| crystal | system | method | remark | shortest interatomic distance from Sr [Å] |
|---|---|---|---|---|
| strontium interstitial in amorphous SiBCN with 8% hydrogen | in the +2 charge state, mean over the most stable site of each cell | r2SCAN meta-GGA | this method missed its lab check; the glass is a bond-switching model; the guest binds to a flaw of the glass in some cells | 2.51 |